Electrons in Ba₂Ta₂O₇ (Imma) was studied in HSE06+SOC, where its highest power factor over relaxation time (300 K) equals 4.9 ×10¹⁰ W/(m K² s), its highest power factor over relaxation time (600 K) equals 13 ×10¹⁰ W/(m K² s) and its highest power factor over relaxation time (900 K) equals 21 ×10¹⁰ W/(m K² s).